Calculated properties

r2SCAN meta-GGA run on α-Ta5Si3 (space group I4/mcm), dilute V solute finished: vanadium heat of solution = -1.07 eV, enthalpy of dissolution per V atom at saturation = 0.26 eV, change in crystal volume on incorporating a single vanadium impurity = -5.0 Å^3
r2SCAN meta-GGA run on Nb2Mo2C3 (space group C2/m), dilute V solute finished: vanadium heat of solution = -1.00 eV, enthalpy of dissolution per V atom at saturation = 0.02 eV, change in crystal volume on incorporating a single vanadium impurity = -2.2 Å^3
r2SCAN meta-GGA run on Ir2B (space group P63/mmc), V at infinite dilution finished: vanadium heat of solution = -1.30 eV, enthalpy of dissolution per V atom at saturation = 0.92 eV, change in crystal volume on incorporating a single vanadium impurity = -0.9 Å^3
r2SCAN meta-GGA run on Hf6Al2N (space group Fm-3m), V at infinite dilution finished: vanadium heat of solution = 0.12 eV, enthalpy of dissolution per V atom at saturation = 0.15 eV, change in crystal volume on incorporating a single vanadium impurity = 0.3 Å^3